First-principles data

At the r²SCAN level, tetragonal BLiN2Na2 [I4/mmm, no. 139] shows a mean electron effective mass of 0.49 m_e.
According to rVV10, monoclinic Br4Ca3PbTe2 [Pm, no. 6] has a mean electron effective mass of 0.44 m_e.
According to r²SCAN, monoclinic AgK2LiO4Th [Cm, no. 8] has a mean electron effective mass of 0.80 m_e.
According to r²SCAN, HgMg3Se3Te [P3m1] has a mean electron effective mass of 0.14 m_e.
According to r²SCAN, tetragonal AlB4N5 [I-4m2, no. 119] has a mean electron effective mass of 0.49 m_e.
According to r²SCAN, trigonal Ca3S2Se [P-3m1, no. 164] has a mean electron effective mass of 0.42 m_e.
At the optPBE-vdW level, trigonal cadmium manganese chloride (Cd2MnCl6) [P-31m, no. 162] shows a mean electron effective mass of 0.62 m_e.
According to GGA-PBEsol, monoclinic Mg4S2SeTe [Pm, no. 6] has a mean electron effective mass of 0.22 m_e.
According to mBJ, monoclinic O4TeZn [P2/c, no. 13] has a mean electron effective mass of 0.39 m_e.
At the r²SCAN level, tetragonal cesium rubidium calcium chloride (CsRbCaCl4) [I4mm, no. 107] shows a mean electron effective mass of 0.45 m_e.
At the r²SCAN level, monoclinic Ba2Br2CN2 [C2/m, no. 12] shows a mean electron effective mass of 0.44 m_e.
At the HSE level, orthorhombic Br2Cl2Li2Mg [Cmmm, no. 65] shows a mean electron effective mass of 0.34 m_e.
At the GGA-PBEsol level, cubic rubidium calcium zinc fluoride (Rb2CaZnF6) [Fm-3m, no. 225] shows a mean electron effective mass of 0.49 m_e.
At the r²SCAN level, rhombohedral vanadium iron aluminum silicide (VFe4AlSi2) [R-3m, no. 166] (remark: doubtful) shows a mean electron effective mass of 2.11 m_e.
According to GGA-PBEsol, rhombohedral AsGaO3 [R3m, no. 160] has a mean electron effective mass of 0.36 m_e.
At the r2SCAN+rVV10 level, tetragonal calcium iridium hydride (Ca2IrH5) [I4mm, no. 107] shows a mean electron effective mass of 0.59 m_e.
According to r²SCAN, AlNbO4 [Cmmm] has a mean electron effective mass of 0.93 m_e.
At the r2SCAN+rVV10 level, rhombohedral As2Ga6InP5 [R3m, no. 160] shows a mean electron effective mass of 0.12 m_e.
At the OFR2 level, tetragonal magnesium zinc oxide (Mg2Zn3O5) [I-4m2, no. 119] shows a mean electron effective mass of 0.24 m_e.
At the r²SCAN level, tetragonal barium cadmium tungsten oxide (Ba2CdWO6) [I4/m, no. 87] (remark: doubtful) shows a mean electron effective mass of 1.89 m_e.
At the revTPSS level, monoclinic GaGe2In2S6Sc [C2, no. 5] (remark: doubtful) shows a mean electron effective mass of 0.57 m_e.
At the vdW-DF3-opt2 level, tetragonal magnesium cadmium zinc oxide (Mg2CdZnO4) [P-4m2, no. 115] shows a mean electron effective mass of 0.24 m_e.
At the MS1 level, orthorhombic S2TeZn3 [Imm2, no. 44] shows a mean electron effective mass of 0.16 m_e.
At the DFT-LDA level, trigonal calcium magnesium antimonide (CaMg2Sb2) [P-3m1, no. 164] ((0001) biaxial strain, ε = +3%) shows a mean electron effective mass of 0.29 m_e.
According to HLE17, Cs2BiOF5 [I4mm] has a mean electron effective mass of 2.18 m_e.
At the optB88-vdW level, orthorhombic KNa2RbSSe [Imm2, no. 44] shows a mean electron effective mass of 0.26 m_e.
According to GGA-PBEsol, tetragonal GeS5Sr4 [I4/mmm, no. 139] has a mean electron effective mass of 0.23 m_e.
According to HSE, trigonal Ca2GeSe3 [P-3m1, no. 164] has a mean electron effective mass of 0.26 m_e.
According to r²SCAN, rhombohedral Al2AsSb [R3m, no. 160] (remark: doubtful) has a mean electron effective mass of 0.14 m_e.
At the DFT-LDA level, orthorhombic chromium aluminum selenide (CrAlSe3) [Cmc2_1, no. 36] shows a mean electron effective mass of 0.71 m_e.
At the r²SCAN level, AcCuF6 [C2/m] (remark: doubtful) shows a mean electron effective mass of 3.09 m_e.
At the vdW-DF-cx level, monoclinic Be4KLi2NaP4 [C2/m, no. 12] shows a mean electron effective mass of 0.44 m_e.